Calculated properties

Crystal	Case	Method	Remark	Result
amorphous In-Ga-O with In:Ga = 1:5	O atom (bonded to 3 Ga; 3.03 Å from the defect) at interstitial H (charge -1; as a hydroxyl; nearest metals Ga at 2.6 Å, Ga at 2.6 Å, Ga at 2.7 Å, Ga at 2.8 Å and Ga at 2.8 Å)	r2SCAN	such values missed their lab check; a learned potential made the glass; metals trap two of the electrons, and in HSE06 such forms are almost never as stable as charge +1; includes a lasting rearrangement of the glass; the sign means little, as η is near 1	¹⁷O QCC (C_Q) -5.10 MHz; EFG tensor asymmetry 0.98
amorphous In-Ga-O with In:Ga = 1:1	O atom (bonded to 3 In; 3.49 Å from the defect) at an O vacancy (charge +2; the missing O was bonded to 3 In; nearest metals In at 1.9 Å, In at 2.3 Å, In at 2.4 Å, In at 3.1 Å and Ga at 3.2 Å)	LAK on r²SCAN geometries	such values missed their lab check; a learned potential made the glass	¹⁷O QCC (C_Q) 5.20 MHz
low-density amorphous structure of InGaZnO4 at 4.75 grams per cubic centimetre	O atom (bonded to 2 In, 1 Ga and 1 Zn; 2.94 Å from the defect) at an O vacancy (charge 0; the missing O was bonded to 2 In and 1 Zn; nearest metals In at 1.8 Å, Zn at 2.2 Å, In at 2.5 Å, Ga at 3.3 Å and In at 3.6 Å)	HSE06 on r²SCAN geometries	such values missed their lab check; a learned potential made the glass; includes a lasting rearrangement of the glass	¹⁷O QCC (C_Q) 3.37 MHz
amorphous In-Ga-Zn-O (In:Ga:Zn = 1:1:2)	O atom (bonded to 1 In and 2 Ga at 1.82 to 2.15 Å), defect-free, quenched sample 6	HSE06 on r²SCAN geometries	such values missed their lab check; a learned potential made the glass	¹⁷O QCC (C_Q) 4.25 MHz
amorphous Ga2O3 (a-Ga2O3)	O atom (bonded to 3 Ga; 2.94 Å from the defect) at an O vacancy holding one H (charge +1; as H on metal; the missing O was bonded to 3 Ga; nearest metals Ga at 1.7 Å, Ga at 1.9 Å, Ga at 2.1 Å, Ga at 3.3 Å and Ga at 3.4 Å)	HSE06 on r²SCAN geometries	such values missed their lab check; a learned potential made the glass	¹⁷O QCC (C_Q) 5.01 MHz
amorphous In-Ga-Zn-O (In:Ga:Zn = 1:3:6)	O atom (bonded to 2 In and 2 Zn; 2.84 Å from the defect) at an O vacancy holding one H (charge +1; as H on metal; the missing O was bonded to 1 In and 2 Zn; nearest metals Zn at 1.9 Å, In at 2.1 Å, Zn at 2.4 Å, Zn at 3.0 Å and Zn at 3.0 Å)	HSE06 on r²SCAN geometries	such values missed their lab check; a learned potential made the glass	¹⁷O QCC (C_Q) -3.30 MHz
amorphous In-Ga-O with In:Ga = 2:1	O atom (bonded to 1 In and 2 Ga; 2.54 Å from the defect) at interstitial H (charge -1; as H on metal; nearest metals In at 1.9 Å, Ga at 2.4 Å, In at 2.6 Å, Ga at 2.9 Å and In at 3.0 Å)	r2SCAN	such values missed their lab check; a learned potential made the glass; usually not the lowest form at this charge	¹⁷O QCC (C_Q) 5.64 MHz; EFG tensor asymmetry 0.38
amorphous In-Zn oxide (In:Zn = 5:1)	O atom (neighbours In at 2.17 Å (which has 6 O), In at 2.19 Å (5 O), In at 2.25 Å (5 O), In at 2.41 Å (6 O); 1.79 Å from the defect) at an O vacancy (charge +2; the missing O was bonded to 4 In; nearest metals In at 2.1 Å, In at 2.2 Å, In at 2.3 Å, In at 2.3 Å and In at 3.4 Å)	HSE06 on r²SCAN geometries	such values missed their lab check; a learned potential made the glass; includes a lasting rearrangement of the glass	¹⁷O QCC (C_Q) -3.50 MHz; EFG tensor asymmetry 0.69
amorphous In-Ga-Zn-O (In:Ga:Zn = 10:1:1)	O atom (bonded to 3 In; 3.98 Å from the defect) at an O vacancy holding one H (charge -1; as H on metal; the missing O was bonded to 3 In; nearest metals In at 2.1 Å, In at 2.2 Å, In at 2.3 Å, In at 2.6 Å and In at 3.6 Å)	LAK on r²SCAN geometries	such values missed their lab check; a learned potential made the glass; it may ionize in a larger cell; metals trap two of the electrons, and in HSE06 such forms are almost never as stable as charge +1	¹⁷O QCC (C_Q) 4.60 MHz
amorphous In-Ga-Zn-O (In:Ga:Zn = 4:1:1)	O atom (bonded to 3 In at 2.14 to 2.19 Å), defect-free, quenched sample 4	HSE06 on r²SCAN geometries	such values missed their lab check; a learned potential made the glass	¹⁷O QCC (C_Q) -1.87 MHz
amorphous In-Zn-O with In:Zn = 1:3	O atom (bonded to 1 In and 3 Zn; 2.93 Å from the defect) at an O vacancy holding one H (charge -1; as H on metal; the missing O was bonded to 1 In and 3 Zn; nearest metals Zn at 1.5 Å, Zn at 1.8 Å, In at 2.0 Å, Zn at 2.5 Å and Zn at 3.1 Å)	HSE06 on r²SCAN geometries	such values missed their lab check; a learned potential made the glass; it may ionize in a larger cell; metals trap two of the electrons, and in HSE06 such forms are almost never as stable as charge +1	¹⁷O QCC (C_Q) -1.23 MHz
amorphous In-Ga-Zn-O (In:Ga:Zn = 4:2:3)	O atom (bonded to 2 In, 1 Ga and 1 Zn; 2.83 Å from the defect) at an O vacancy holding two H (charge 0; as two H on metals; the missing O was bonded to 3 In; nearest metals In at 2.0 Å, In at 2.2 Å, In at 2.3 Å, Ga at 3.0 Å and Zn at 3.1 Å)	LAK on r²SCAN geometries	such values missed their lab check; a learned potential made the glass	¹⁷O QCC (C_Q) -2.70 MHz